crystal; symmetry; system; functional; remark; result
OH-terminated α-cristobalite SiO₂(101) bearing 4.9 single Si–OH groups per square nanometer; -; "C atom (in C10H25HfN2O; bonded to 3 H and N; C-N 1.44 Å) of the adsorbed product of the step O-Hf(NEtMe)3* + tBuOH → O-Hf(NEtMe)2(OtBu)* + HNEtMe (earlier: Hf(NEtMe)4 binds at O-H and loses NEtMe as HNEtMe), coverage 0.61 × 10¹⁴ cm⁻²"; r²SCAN ΔSCF on r²SCAN+rVV10 geometries; "not checked against measurements; the product may have lower forms"; "core-level C 1s binding-energy shift relative to C bonded to 3 H and N in gaseous Hf(NEtMe)4, a mean over 4 such atoms -0.17 eV; initial-state C 1s binding energy shift vs. C bonded to 3 H and N in gas-phase Hf(NEtMe)4, mean of 4 such atoms 0.21 eV; final-state part of the C 1s binding-energy shift vs. the mean of 4 C atoms bonded to 3 H and N in gas-phase Hf(NEtMe)4 -0.38 eV"
SiO₂/4H-SiC stack with (0001) and (000-1) interfaces; -; "C atom (bonded to 3 Si at 1.88 to 1.90 Å and 1 P at 1.89 Å; bonded to the added P; 1.4 Å into the 4H-SiC from the interface at the Si face (0001) of 4H-SiC) at a Si dangling bond (backed by three C) with P in place of the Si (charge 0; 0.6 Å into the 4H-SiC from the interface at the Si face (0001) of 4H-SiC) in a stack"; PBEsol ΔSCF on HSE06 geometries; "atoms' shifts narrowly missed their lab check; one small model of the interface"; "C 1s core-level shift (CLS) referenced to the average binding energy inside the 4H-SiC with the defect absent 0.30 eV; initial-state component of the C 1s binding-energy shift, referenced to the average peak position inside pristine 4H-SiC 0.26 eV; C 1s CLS, final-state part (ref. mean line inside defect-free 4H-SiC) 0.04 eV"
AlN(0001) with 75% F coverage relative to the top-layer Al sites; -; C atom (bonded to 3 H and C) of intact adsorbed EtSH, coverage 1.00 × 10¹⁴ cm⁻²; HSE06 ΔSCF on r²SCAN+rVV10 geometries; "not checked against measurements; the slab has an unscreened polarization field; a bond of the surface opens"; C 1s core-level shift vs. C bonded to 3 H and C in gaseous EtSH 0.59 eV
gaseous aminotrimethylsilane (SiMe3(NH2)); -; "C atom (bonded to 3 H and Si; one of 3 alike), molecule in isolation"; CCSD(T) with a fixed core hole on r²SCAN+rVV10 geometries; -; C 1s CLS relative to C coordinated to 4 H in an isolated CH₄ molecule -1.10 eV
bare W(110); -; "C atom (in C4H10AlO; bonded to 3 H and Al) of the adsorbed product of the step AlMe2(OiPr) → AlMe(OiPr)* + Me*, coverage 0.88 per nm²"; PBEsol ΔSCF on r²SCAN+rVV10 geometries; "not checked against measurements; the product may have lower forms; a charge-transfer final state, so the main line may lie higher"; C 1s core-level shift vs. C bonded to 3 H and Al in gaseous AlMe2(OiPr) (adsorbate-free surface work function added) -1.09 eV
monoclinic HfO₂ (1̄11) surface after fluorination (18.3 × 10¹⁴ F atoms/cm²); -; "C atom (bonded to 3 H and C; 1.9 Å above the adsorbate-free surface's top heavy atom) of intact adsorbed ZnEt2, coverage 0.76 × 10¹⁴ cm⁻²"; HSE06 ΔSCF on r²SCAN+rVV10 geometries; "not checked against measurements; the surface is metastable, as it has a lower form; a bond of the surface opens"; C 1s core-level shift (CLS) relative to C bonded to 3 H and C in gas-phase ZnEt2 -0.54 eV
bare Cu(111); -; "C atom (in C8H13Pt; bonded to 3 H and Pt; one of 2 alike) of the adsorbed product of the step Pt(MeCp)Me3 → Pt(MeCp)Me2* + Me*, coverage 1.14 per nm²"; RPBE ΔSCF on r²SCAN+rVV10 geometries; "not checked against measurements; the product may have lower forms"; C 1s BE shift (adsorbate-free surface WF added, ref. C bonded to 3 H and Pt in MeCpPtMe3 gas) -0.73 eV
H/Si₀.₅Ge₀.₅(100)-(2×1) with two H per dimer, one on each atom; -; "C atom (in C4H10AlO; bonded to 3 H and Al) of the adsorbed product of the step Si-H* + AlMe2(OiPr) → Si-AlMe(OiPr)* + CH4, coverage 0.82 × 10¹⁴ cm⁻²"; HSE06 ΔSCF on r²SCAN+rVV10 geometries; "not checked against measurements; one random arrangement of the alloy; the product may have lower forms"; shift in C 1s binding energy from that of C bonded to 3 H and Al in dimethylaluminum isopropoxide (DMAI) vapor -1.28 eV
gaseous 3-hexyne; -; "C atom (bonded to 2 C; one of 2 alike), molecule in isolation"; CCSD(T) with a fixed core hole on r²SCAN+rVV10 geometries; -; C 1s CLS relative to C coordinated to 4 H in an isolated CH₄ molecule -0.91 eV
C; Fd3̄m, no. 227; Pt_C center, charge 0, atom: C with 4 C at 1.53 to 1.59 Å, 2.7 Å from the defect; r²SCAN ΔSCF; "such values missed their lab check; the ground state's spin is unsure; one k-point can split like atoms by about 0.3 eV"; "C 1s core-level shift relative to the perfect crystal 0.22 eV; C 1s BE shift due to initial-state effects, relative to the perfect lattice 0.37 eV; final-state contribution to the C 1s core-level shift relative to the perfect crystal -0.15 eV"
clean TiN(100); -; "C atom (in C3H8N; bonded to 2 H, N and C) of the adsorbed product of the step Zr(NEtMe)4 → Zr(NEtMe)3* + NEtMe*, coverage 0.86 × 10¹⁴ cm⁻²"; r²SCAN ΔSCF on r²SCAN+rVV10 geometries; "not checked against measurements; the product may have lower forms; the hole is probably overscreened in this small cell"; "core-level C 1s binding-energy shift (relative to C bonded to 2 H, N and C in gaseous Zr(NEtMe)4, after adding the adsorbate-free surface's work function) -1.65 eV; final-state (screening) part of the C 1s shift (relative to C bonded to 2 H, N and C in gaseous Zr(NEtMe)4, after adding the adsorbate-free surface's work function) -1.91 eV"
β-Si₃N₄(0001) (6.0 NH₂/nm², 6.0 NH/nm²); -; "C atom (in a molecule with no bond to the surface; bonded to 2 H, N and C; one of 4 alike) of intact adsorbed Hf(NEtMe)4, coverage 0.67 × 10¹⁴ cm⁻²"; HSE06 ΔSCF on r²SCAN+rVV10 geometries; not checked against measurements; C 1s BE shift from C with 2 H, N and C as bonded neighbors in TEMAH vapor -0.53 eV
clean (100) surface of silicon with p(2×2) ordering of buckled dimers; -; "C atom (bonded to 3 H and N; one of 4 alike) of intact adsorbed Hf(NEtMe)4, coverage 0.42 × 10¹⁴ cm⁻²"; PBEsol ΔSCF on r²SCAN+rVV10 geometries; not checked against measurements; core-level C 1s binding-energy shift relative to C bonded to 3 H and N in gaseous Hf(NEtMe)4, a mean over 4 such atoms 0.08 eV
clean Mo(110) surface; -; "C atom (bonded to 3 H and N; one of 9 alike) of intact adsorbed Ta(NMe2)5, coverage 0.89 × 10¹⁴ cm⁻²"; RPBE ΔSCF on r²SCAN+rVV10 geometries; "not checked against measurements; partly dissociated, with a bond stretched by over 18%; at best metastable, as a reacted form is lower"; C 1s binding energy plus the adsorbate-free surface's work function, minus the 1s binding energy of C bonded to 3 H and N in gas-phase Ta(NMe2)5 -0.71 eV
bare a-InGaZnO₄; -; "C atom (in C2H6N; bonded to 3 H and N; C-N 1.48 Å; one of 2 alike) of the adsorbed product of the step Hf(NMe2)3* → Hf(NMe2)2* + NMe2* (earlier: Hf(NMe2)4 dissociates at its bond to NMe2), coverage 0.86 × 10¹⁴ cm⁻²"; PBEsol ΔSCF on r²SCAN+rVV10 geometries; "not checked against measurements; one small patch, and a learned potential made the glass; the product may have lower forms"; C 1s core-level shift (CLS) vs. C bonded to 3 H and N in gas-phase TDMAH, averaged over 8 such atoms 0.55 eV
bare Co(0001); -; "C atom (in CO; bonded to O, and to 3 Co of the surface) of the adsorbed product of the step Mo(CO)6 → Mo(CO)5* + CO*, coverage 1.19 per nm²"; RPBE ΔSCF on r²SCAN+rVV10 geometries; "not checked against measurements; the product may have lower forms"; C 1s core-level shift (work function of the adsorbate-free surface added) with respect to C bound to O and Mo in gaseous molybdenum hexacarbonyl -3.15 eV
(111)-oriented bixbyite In₂O₃ with a bare surface; -; "C atom (bonded to 3 H and N; one of 2 alike) of intact adsorbed SiMe3(NMe2), coverage 0.56 × 10¹⁴ cm⁻²"; r²SCAN ΔSCF on r²SCAN+rVV10 geometries; not checked against measurements; "C 1s BE shift referenced to C attached to 3 H and one N in TMSDMA vapor 0.28 eV; initial-state contribution to ΔEB(C 1s), referenced to the C site with one N and 3 H neighbors in (CH3)3SiN(CH3)2(g) 1.59 eV; final-state contribution to the C 1s core-level shift relative to C bonded to 3 H and N in gas-phase SiMe3(NMe2) -1.31 eV"
clean Al(111) surface; -; "C atom (bonded to 3 H and N; one of 6 alike) of intact adsorbed HfCp(NMe2)3, coverage 0.91 × 10¹⁴ cm⁻²"; PBEsol ΔSCF on r²SCAN+rVV10 geometries; "not checked against measurements; the hole is probably overscreened in this small cell; a charge-transfer final state, so the main line may lie higher"; work-function-corrected C 1s BE shift (adsorbate-free surface Φ added) relative to C coordinated to 3 H and one N in tris(dimethylamino)cyclopentadienylhafnium vapor 0.40 eV
bare NiSi (010) substrate (Pnma axes, b < a, c); -; "C atom (bonded to 3 H and C; one of 3 alike) of intact adsorbed tBuOH, coverage 0.89 × 10¹⁴ cm⁻²"; PBEsol ΔSCF on r²SCAN+rVV10 geometries; "not checked against measurements; the thin slab distorts; the surface is metastable, as it has a lower form; the hole is probably overscreened in this small cell"; core-level C 1s binding-energy shift (relative to C bonded to 3 H and C in gaseous tBuOH, after adding the adsorbate-free surface's work function) -0.45 eV
bare Ru(0001); -; "C atom (in C14H17Ru; bonded to H, 2 C and Ru, and to Ru of the surface; one of 2 alike) of the adsorbed product of the step Ru(EtCp)2 → C14H17Ru* + H* (Ru(EtCp)2 dissociates at a C-H bond of an ethyl's CH3), coverage 0.99 per nm²"; r²SCAN ΔSCF on r²SCAN+rVV10 geometries; "not checked against measurements; the product may have lower forms"; "core-level C 1s binding-energy shift (relative to C bonded to H, 2 C and Ru in gaseous Ru(EtCp)2, the lower in binding energy of 2 such, after adding the adsorbate-free surface's work function) 0.38 eV; initial-state part of the C 1s shift (relative to C bonded to H, 2 C and Ru in gaseous Ru(EtCp)2, the lower in binding energy of 2 such, after adding the adsorbate-free surface's work function) 2.50 eV; final-state (screening) part of the C 1s shift (relative to C bonded to H, 2 C and Ru in gaseous Ru(EtCp)2, the lower in binding energy of 2 such, after adding the adsorbate-free surface's work function) -2.12 eV"
clean Ir(111) surface; -; "C atom (in C5H4; bonded to H and 2 C, and to Ir of the surface; C-C 1.48 to 1.49 Å, C-surface Ir 2.08 Å; one of 2 alike) of the adsorbed product of the step C5H5* → C5H4* + H* (earlier: Cp is adsorbed alone), coverage 0.98 × 10¹⁴ cm⁻²"; RPBE ΔSCF on r²SCAN+rVV10 geometries; "not checked against measurements; the product may have lower forms"; core-level C 1s binding-energy shift (relative to C bonded to H and 2 C in gaseous CpH, C-C 1.35 to 1.46 Å, after adding the adsorbate-free surface's work function) -1.01 eV
(111) facet of MgO, hydroxylated to 13.1 bridging OH per nm²; -; "C atom (bonded to 3 H and In; one of 3 alike) of intact adsorbed InMe3, coverage 1.09 × 10¹⁴ cm⁻²"; PBEsol ΔSCF on r²SCAN+rVV10 geometries; not checked against measurements; C 1s core-level shift (CLS) referenced to C with 3 H and one In as bonded neighbors in the free TMIn molecule -2.47 eV
4H-SiC; -; Sc_Si–P_C pair, 4H polytype, charge 0, on the C site with 4 Si at 1.89 Å and the Si site with 4 C at 1.88 to 1.89 Å, atom: C with 3 Si at 1.82 to 1.84 Å and 1 Sc at 2.08 Å, 2.1 Å from the defect; HSE06 ΔSCF on r²SCAN geometries; such values missed their lab check; "C 1s core-level shift relative to the same site in the perfect crystal -1.12 eV; C 1s XPS chemical shift vs. the mean of all carbon sites in the defect-free crystal -1.14 eV"
clean Pt(111) surface; -; "C atom (in C6H14NSi; bonded to 3 H and C; one of 4 alike) of reacted SiH3(NiPr2) (split into C6H14NSi (on Pt) and 3 × H (on Pt)), coverage 0.94 × 10¹⁴ cm⁻²"; PBEsol ΔSCF on r²SCAN+rVV10 geometries; "not checked against measurements; other products may be lower"; work-function-corrected C 1s BE shift (adsorbate-free surface Φ added) relative to C bonded to 3 H and C in gas-phase SiH₃(NiPr₂) -0.22 eV